DFT results

Crystal & Symmetry & System & Theory & Remark & Result \\
\hline
AgCuY$_2$C & P4/mmm, No. 123 & - & DFT-PBEsol & - & density of states within about 0.4 eV of the Fermi level 0.684 states/eV per atom \\
RuIrO$_4$ & Cmmm, No. 65 & (1+1) SL & WC & - & density of states within about 0.4 eV of the Fermi level 0.509 states/eV per atom \\
LaPd2In & R-3m & - & DFT (LDA) & - & formation energy -0.77 eV per atom \\
InAg$_2$Sm & I4/mmm, No. 139 & - & DFT-PBEsol & - & theoretical band gap 0.00 eV \\
Ru$_2$ZrGe & Fm$\bar{3}$m, No. 225 & - & TM & - & volume 15.1 Å³ per atom \\
KCsSb$_2$O$_4$ & C2, No. 5 & - & SevenNet-l3i5+D3(BJ) (machine-learned potential) & doubtful: it relaxed to a cell whose proportions differ from the given one's by over 8% & shear modulus (Hill average) 10.23 GPa; Young's modulus (Hill average) 26.48 GPa; highest zone-centre vibration of the computed cell 641.4 cm⁻¹; energy of mixing from CsSbO2 and KSbO2 in the C2/c structure 24.41 meV/atom; Poisson's ratio (Hill average) 0.295; longitudinal speed of sound in a polycrystal 2.783 km/s \\
Au$_3$Mg$_2$Sb & P$\bar{3}$m1, No. 164 & - & DFT-PBEsol & - & lowest optical phonon at the zone centre (negative if imaginary) 40.38 cm⁻¹ \\
Nb$_3$Mo$_2$N$_5$ & P$\bar{6}$m2, No. 187 & - & DFT-r2SCAN & - & volume 10.6 Å³ per atom \\
L10 PdPt & - & - & DFT-r2SCAN & - & density of states within about 0.2 eV of the Fermi level 1.771 states/eV per atom; mean Fermi velocity 3.370 10⁵ m/s; Drude plasma energy (mean over directions) 7.688 eV; Drude plasma energy (in the basal plane) 7.810 eV; Drude plasma energy (along c) 7.438 eV; resistivity times mean free path, ρλ (mean over directions) 4.341 10⁻¹⁶ Ω m² \\
AlPS$_4$ & I$\bar{4}$, No. 82 & - & DFT-PBEsol & without LO-TO splitting & highest zone-center phonon 543 cm⁻¹ \\
Zn$_2$HgCd$_3$Se$_6$ & P3m1, No. 156 & - & DFT-r2SCAN & - & formation energy -0.68 eV per atom \\
Tl2SBr5Cl & I4mm & - & DFT (LDA) & doubtful & hole mass (harmonic mean over directions) 0.848 m_e \\
Mo$_2$YLaN$_6$ & Pm, No. 6 & - & revTPSS & doubtful: it includes the strain energy of another functional's geometry & energy of mixing from YMoN3 and LaMoN3 in the P21/m structure 16.71 meV/atom \\
Zr4Cr & R-3m & - & MACE-MPA-0 (machine-learned potential) & - & volume 20.8 Å³ per atom \\
InScS$_2$ & P6$_3$/mmc, No. 194 & ε$_{biax}$ = -4.5% in the (0001) plane & PBEsol+D3(BJ)-ATM & - & energy relative to the unstrained cell 34.01 meV/atom; mean in-plane stress, positive in tension -6.376 GPa \\
NH$_4$At & P$\bar{4}$3m, No. 215 & - & DFT-PBEsol & - & mean electronic relative permittivity 4.126; long-wavelength refractive index (mean over directions) 2.031; birefringence (extraordinary less ordinary index) 0.000 \\